First-principles data

We ran DFT (r2SCAN) on a self-trapped electron in NaLuS<sub>2</sub> (sodium lutetium sulfide) (space group R-3m, rhombohedral) (remark: no self-trapped carrier was found) and found that its trapping energy is 0.00 eV.
When a self-trapped electron in Li<sub>2</sub>ScIO<sub>6</sub> (space group R3, rhombohedral) is calculated with DFT (r2SCAN), the trapping energy is 0.88 eV, the level below conduction band is 2.23 eV, the distortion energy is 1.35 eV and the hopping barrier is 0.88 eV.
We ran r2SCAN+rVV10 on a self-trapped electron in WO(P<sub>2</sub>O<sub>7</sub>) (space group C2/m, monoclinic) and found that its trapping energy is 0.41 eV, its level below conduction band is 1.19 eV and its distortion energy is 0.78 eV.
We ran DFT (r2SCAN) on a self-trapped hole in chalcopyrite copper aluminum disulfide (space group I-42d, tetragonal) (remark: no self-trapped carrier was found) and found that its trapping energy is 0.00 eV.
We ran DFT (r2SCAN) on a self-trapped hole in InAlO<sub>3</sub> (space group P6<sub>3</sub>/mmc, hexagonal) and found that its trapping energy is 0.68 eV, its level above valence band is 1.80 eV, its distortion energy is 1.12 eV and its hopping barrier is 0.36 eV.
We ran DFT (r2SCAN) on a self-trapped electron in Ca<sub>5</sub>Ga<sub>6</sub>O<sub>14</sub> (space group Cmc2<sub>1</sub>, orthorhombic) (remark: no self-trapped carrier was found) and found that its trapping energy is 0.00 eV.
When a self-trapped electron in KNb<sub>3</sub>O<sub>8</sub> (potassium triniobate) (space group Cmcm, orthorhombic) is calculated with DFT (r2SCAN), the trapping energy is 0.02 eV, the level below conduction band is 0.78 eV and the distortion energy is 0.76 eV.
We ran DFT (r2SCAN) on a self-trapped hole in AgInW<sub>2</sub>O<sub>8</sub> (silver indium tungstate) (space group P2/c, monoclinic) and found that its trapping energy is 0.45 eV, its level above valence band is 1.02 eV, its distortion energy is 0.57 eV and its hopping barrier is 0.16 eV.
When a self-trapped electron in MgMoO4·H2O (space group P-1) is calculated with DFT (r2SCAN), the trapping energy is 1.00 eV, the level below conduction band is 2.17 eV, the distortion energy is 1.17 eV and the hopping barrier is 0.39 eV.
When a self-trapped electron in RhSnS (space group P2<sub>1</sub>/c, monoclinic) is calculated with DFT (r2SCAN) (remark: no self-trapped carrier was found), the trapping energy is 0.00 eV.
We ran r2SCAN+rVV10 on a self-trapped electron in InAsS<sub>4</sub> (space group I-4, tetragonal) and found that its trapping energy is 0.14 eV, its level below conduction band is 0.78 eV and its distortion energy is 0.64 eV.
We ran r2SCAN+rVV10 on a self-trapped hole in K<sub>3</sub>BAs<sub>2</sub> (space group C2/c, monoclinic) (remark: no self-trapped carrier was found) and found that its trapping energy is 0.00 eV.
When a self-trapped hole in ZnGaON (space group Pca2<sub>1</sub>, orthorhombic) is calculated with DFT (r2SCAN) (remark: no self-trapped carrier was found), the trapping energy is 0.00 eV.
We ran r2SCAN+rVV10 on a self-trapped hole in RbDyS2 (space group R-3m) (remark: no self-trapped carrier was found) and found that its trapping energy is 0.00 eV.
We ran r2SCAN+rVV10 on a self-trapped hole in Sn<sub>2</sub>TeSe<sub>6</sub> (space group C2/m, monoclinic) (remark: no self-trapped carrier was found) and found that its trapping energy is 0.00 eV.
We ran DFT (r2SCAN) on a self-trapped hole in BeSiAsP (space group Cc, monoclinic) (remark: no self-trapped carrier was found) and found that its trapping energy is 0.00 eV.
When a self-trapped electron in Rb<sub>2</sub>AgNbS<sub>4</sub> (space group Fddd, orthorhombic) is calculated with r2SCAN+rVV10, the trapping energy is 0.17 eV, the level below conduction band is 0.55 eV and the distortion energy is 0.38 eV.
We ran DFT (r2SCAN) on a self-trapped electron in Li<sub>2</sub>PtH<sub>6</sub> (lithium hexahydridoplatinate(IV)) (space group Fm-3m, cubic) (remark: no self-trapped carrier was found) and found that its trapping energy is 0.00 eV.
When a self-trapped electron in CaAl<sub>2</sub>O(BO<sub>3</sub>)<sub>2</sub> (space group R-3c, rhombohedral) is calculated with DFT (r2SCAN), the trapping energy is 0.39 eV, the level below conduction band is 2.95 eV, the distortion energy is 2.56 eV and the hopping barrier is 0.39 eV.
We ran DFT (r2SCAN) on a self-trapped electron in Y<sub>3</sub>ONS<sub>2</sub> (space group C2/m, monoclinic) (remark: no self-trapped carrier was found) and found that its trapping energy is 0.00 eV.
We ran DFT (r2SCAN) on a self-trapped electron in Al2Ge2O7 (space group C2/c) and found that its trapping energy is 0.06 eV, its level below conduction band is 2.26 eV and its distortion energy is 2.20 eV.
We ran DFT (r2SCAN) on a self-trapped hole in majindeite (Mg<sub>2</sub>Mo<sub>3</sub>O<sub>8</sub>) and found that its trapping energy is 0.61 eV, its level above valence band is 1.34 eV, its distortion energy is 0.73 eV and its hopping barrier is 0.24 eV.
When a self-trapped hole in c-hafnium(IV) nitride is calculated with DFT (r2SCAN) (remark: no self-trapped carrier was found), the trapping energy is 0.00 eV.
When a self-trapped hole in rock-salt SrSe (space group Fm-3m) is calculated with r2SCAN+rVV10 (remark: no self-trapped carrier was found), the trapping energy is 0.00 eV.
We ran DFT (r2SCAN) on a self-trapped electron in stannite Cu2CdSnS4 (space group I-42m) (remark: no self-trapped carrier was found) and found that its trapping energy is 0.00 eV.
We ran r2SCAN+rVV10 on a self-trapped electron in tetragonal BiOCl (space group P4/nmm) (remark: no self-trapped carrier was found) and found that its trapping energy is 0.00 eV.
When a self-trapped hole in Ag2BeGeSe4 (space group I-4) is calculated with DFT (r2SCAN) (remark: no self-trapped carrier was found), the trapping energy is 0.00 eV.
When a self-trapped electron in Cu2ZnSiS4 (space group Pmn21) is calculated with DFT (r2SCAN) (remark: no self-trapped carrier was found), the trapping energy is 0.00 eV.
We ran DFT (r2SCAN) on a self-trapped electron in Mg<sub>4</sub>TiN<sub>4</sub> (space group P-1, triclinic) (remark: no self-trapped carrier was found) and found that its trapping energy is 0.00 eV.
We ran DFT (r2SCAN) on a self-trapped hole in HgPbP<sub>14</sub> (space group Pnma, orthorhombic) (remark: no self-trapped carrier was found) and found that its trapping energy is 0.00 eV.
We ran DFT (r2SCAN) on a self-trapped hole in ordered MgSe<sub>0.8</sub>S<sub>0.2</sub> (space group Immm, orthorhombic) (remark: no self-trapped carrier was found) and found that its trapping energy is 0.00 eV.
When a self-trapped electron in ordered Ga<sub>1.75</sub>Al<sub>0.25</sub>O<sub>3</sub> (space group P-1, triclinic) is calculated with DFT (r2SCAN) (remark: no self-trapped carrier was found), the trapping energy is 0.00 eV.